{"formula": "clean Ru(0001) vs. SiOCH modelled as methylated a-SiO₂ with 2.8 Si-CH₃/nm² and 1.4 OH/nm²", "case": "initial uptake of bis(ethylcyclopentadienyl)ruthenium after the inhibitor 1,2-ethanedithiol (100 Pa; a full layer wherever it stays), precursor pressure at the surface 10 Pa", "xc": "transition-state theory on optB88-vdW//r2SCAN+rVV10 (no better than guessing on published processes)", "remark": "r2SCAN+rVV10 missed its lab check on sticking probabilities; first steps on ideal surfaces, not a film's selectivity; one patch of a glass that a learned potential made; the slab may have a lower form; this approach missed its lab check on selectivity; uptake on Ru(0001) is rough; uptake on SiOCH may be too high", "base-10 logarithm of the uptake rate on Ru(0001) relative to SiOCH at 250 °C": 8.2, "base-10 logarithm of the uptake rate on Ru(0001) relative to SiOCH at 350 °C": 6.0}